{"formula": "InGaZnO4 (amorphous, bare surface)", "case": "surface Zn atom (bonded to 3 O, and to Cl of the adsorbate; 1.8 Å below the adsorbate-free surface's top heavy atom) beside intact adsorbed SiH2Cl2, coverage 0.86 per nm²", "xc": "HSE06 ΔSCF on r2SCAN+rVV10 geometries", "remark": "its lab check passed, but had no case like this; one small patch, and a learned potential made the glass; its calibration, in a metal, may not carry over; at best metastable, as a reacted form is lower", "Zn 2p3/2 core ionization energy (relative to the vacuum level of the surface with no adsorbate, calibrated using one experimental peak) [eV]": 1028.01}
{"formula": "hydroxylated (0001) slab of wurtzite ZnO (bridging OH: 5.6 nm⁻²)", "case": "surface Zn atom (bonded to 4 O; 1.3 Å below the adsorbate-free surface's top heavy atom; one of 3 alike) beside the adsorbed product of the step OH* + EtSH → SEt* + H2O, coverage 0.92 per nm²", "xc": "r2SCAN ΔSCF on r2SCAN+rVV10 geometries", "remark": "its lab check passed, but had no case like this; the slab has an unscreened polarization field; the slab's own field lowers the top's lines by roughly 0.2 eV against the substrate's; its calibration, in a metal, may not carry over; the product may have lower forms", "Zn 2p3/2 core ionization energy (relative to the vacuum level of the surface with no adsorbate, calibrated using one experimental peak) [eV]": 1024.66}